- ZnCd2Mg2S5 (100) (Imm2), film thickness 6.0 Å: hybrid DFT (HSE06) ionization potential 6.6 eV
- Ga2Te5 (Cmc21), sheet, 2 layers: r2SCAN+D3(BJ) (remark: doubtful) ionization potential 5.1 eV
- Al4GaAs2Sb3 (010) (Cm), film thickness 8.4 Å: DFT (PBEsol) ionization potential 5.0 eV
- In2SrBa2As4 (010) (C2/m), film thickness 8.7 Å: hybrid DFT (HSE06) ionization potential 3.2 eV
- Zn3Cd2S4Se (100) (Imm2), film thickness 5.9 Å: DFT (PBEsol) ionization potential 5.7 eV
- OsLiF6 (10-10) (R-3), film thickness 4.6 Å: WC ionization potential 7.3 eV
- Zn2TlRbSb2 (11-20) (P-3m1), film thickness 9.0 Å: hybrid DFT (HSE06) ionization potential 4.1 eV
- SiP2 (silicon diphosphide), phosphorus-site germanium (site 2 of 4) in a sheet, 1 out of 32: DFT (LDA) ionization potential 5.4 eV